BaV₁₂S₁₆ (Cm, no. 8) by r²SCAN → θCW -707 K
Ba₂CaP₂ (P2₁/c, no. 14) by r²SCAN+rVV10 → elastic modulus c11 53.3 GPa, elastic modulus c12 29.5 GPa, elastic modulus c13 22.0 GPa, elastic modulus c22 49.0 GPa, elastic modulus c23 27.8 GPa, elastic modulus c33 64.0 GPa
Mg₅Au₄Zn₂ (C2/m, no. 12) by r²SCAN → maximum ρλ over the transport axes 16.5 ×10⁻¹⁶ Ω m²
Na₆Mn₃Cl₁₄ (P3, no. 143) by r²SCAN+U+rVV10 shifted to the HSE06 gap → RI (long-wavelength limit) 1.75, optical dielectric constant 3.07, refractive index at 589 nm 1.80, zero-frequency electronic birefringence Δn(0) 0.011, double refraction for 589 nm light 0.042, energy at which direct absorption first reaches 1 per micrometre 1.85 eV
Ca₂MgPt₃ (R3̄m, no. 166) by r²SCAN → N(EF) with SOC 0.35 per eV per atom, spin-orbit-corrected cohesive energy E_coh 4.49 eV per atom
C₂₆H₄₈N₂O₄ (P1̄, no. 2) by r²SCAN+rVV10 shifted to the HSE06 gap → RI at 589 nm (29° from the c axis) 1.54, n(589 nm) at 51° from the b axis 1.63, refractive index at 589 nm for light polarized at 39° to a 1.67
KCuAlF₆ (Pnma, no. 62) by r²SCAN+U → maximum sphere-projected spin moment 0.81 Bohr magnetons, energy change from the most favourable altermagnetic order to the most favourable competing order 0.0 meV per magnetic atom
La₃BiO (Pm3̄m, no. 221) by r²SCAN+rVV10 → 5d orbital population per La atom (occupied states) 2.1, DOS-weighted average of E − EF over occupied La 5d states -2.02 eV, 4f orbital population per La atom (occupied states) 0.2, DOS-weighted average of E − EF over occupied La 4f states -1.94 eV, 6s orbital population per Bi atom (occupied states) 1.6, DOS-weighted average of E − EF over occupied Bi 6s states -11.28 eV
ordered Mn₅Ge₁.₅Si₁.₅ (P6̄2m, no. 189) by r²SCAN → modulus of rigidity 76.4 GPa, Young's modulus 192 GPa, Poisson's ratio 0.25, theoretical density 6.65 g/cm^3, inverse volume compressibility 129 GPa, universal anisotropy factor AU 0.46
TlCu(BF₄)₂ (R3̄, no. 148) by r²SCAN → energy above hull (E_hull) 51 meV/atom, crystal binding energy relative to isolated atoms 4.72 eV per atom, theoretical density 4.53 g/cm^3, formation enthalpy with spin-orbit coupling -2.585 eV per atom
LaAgTeS (R3̄m, no. 166) by r²SCAN + spin-orbit coupling → r2SCAN gap with SOC 1.75 eV
C6H16Br4N2Pb (P21/c) by r²SCAN + spin-orbit coupling → spin splitting of the valence band 0.00 meV, valence-band spin-splitting coefficient α 0.00 eV Å, conduction-electron spin splitting 0.00 meV, spin-splitting parameter α of the conduction band 0.00 eV Å